Computed values

Ge₂LaNiRu in I4̄m2, (100) surface plane, thickness t = 10.2 Å by HISS (remark: doubtful: it includes the strain energy of another functional's geometry) -> surface energy 1.60 J/m2
ScNiSi3 in Cmmm, (100) surface, 5.7 Å film by GGA-PBEsol -> surface energy 1.78 J/m2
MoP₄Ta₂W in P6̄m2, (112̄0) surface plane, thickness t = 6.5 Å by r2SCAN+rVV10 -> surface energy 2.83 J/m2
Ge₂HfSc₂ in P4/mbm, (100) surface plane, thickness t = 10.7 Å by AM05 (remark: doubtful: it includes the strain energy of another functional's geometry) -> surface energy 2.04 J/m2
AlBNb₄ in P4/mcc, (101) surface plane, thickness t = 7.7 Å by GGA-PBEsol -> surface energy 2.75 J/m2
ErOs2Si2 in I4/mmm, (100) surface, 6.2 Å film by GGA-PBEsol -> surface energy 2.53 J/m2
AlAs₃B₂ in I4̄m2, (100) surface plane, thickness t = 3.5 Å by DFT-LDA (remark: doubtful: it includes the strain energy of another functional's geometry) -> surface energy 0.83 J/m2
MgCoZn12 in C2/m, (110) surface, 11.7 Å film by GGA-PBEsol -> surface energy 1.24 J/m2
Ge₂PdSrZn in I4̄m2, (100) surface plane, thickness t = 4.3 Å by DFT-LDA (remark: doubtful: it includes the strain energy of another functional's geometry) -> surface energy 1.05 J/m2
ZrPdAg in P63/mmc, (11-20) surface, 9.4 Å film by rev-vdW-DF2 (remark: doubtful: it includes the strain energy of another functional's geometry) -> surface energy 1.61 J/m2
CuIn₄Pt₂ in R3̄m, (112̄0) surface plane, thickness t = 4.3 Å by GGA-PBEsol -> surface energy 0.98 J/m2
GaMgPd in P6̄2m, (101̄0) surface plane, thickness t = 21.3 Å by PET-OMAD-S (machine-learned potential) -> surface energy 1.12 J/m2
V5Co in Cmmm, (010) surface, 12.2 Å film by GGA-PBEsol -> surface energy 3.18 J/m2
Sc5Sb4Se in Immm, (001) surface, 10.1 Å film by SOGGA (remark: doubtful: it includes the strain energy of another functional's geometry) -> surface energy 1.25 J/m2
Al₅CoIr₄ in P4/mmm, (110) surface plane, thickness t = 4.2 Å by BEEF-vdW (remark: doubtful: it includes the strain energy of another functional's geometry) -> surface energy 2.22 J/m2
MgNiSc in P4/mmm, (101) surface plane, thickness t = 9.1 Å by r²SCAN -> surface energy 1.51 J/m2
ZrRuSb in F-43m, (110) surface, 11.1 Å film by HSE (remark: doubtful: it includes the strain energy of another functional's geometry) -> surface energy 1.41 J/m2
MgPdRhSc in F4̄3m, (110) surface plane, thickness t = 8.9 Å by HISS (remark: doubtful: it includes the strain energy of another functional's geometry) -> surface energy 1.48 J/m2
KPPb in P6₃mc, (112̄0) surface plane, thickness t = 8.3 Å by DFT-LDA (remark: doubtful: it includes the strain energy of another functional's geometry) -> surface energy 0.54 J/m2
I₃RbZn in C2/m, (001) surface plane, thickness t = 11.7 Å by r2SCAN+D3(BJ)+SOC (remark: doubtful: it includes the strain energy of another functional's geometry) -> surface energy 0.11 J/m2
Li₃Ni₂O₆Sb in C2/m, (010) surface plane, thickness t = 4.5 Å by GGA-PBEsol -> surface energy 1.34 J/m2
RuZn2Si in P63/mmc, (10-10) surface, 10.3 Å film by r²SCAN -> surface energy 1.96 J/m2
Al₂InN₃ in Cc, (010) surface plane, thickness t = 4.9 Å by HSE -> surface energy 2.04 J/m2
Au₃Sb₂ in R3̄m, (112̄0) surface plane, thickness t = 5.9 Å by vdW-DF3-opt1 (remark: doubtful: it includes the strain energy of another functional's geometry) -> surface energy 0.82 J/m2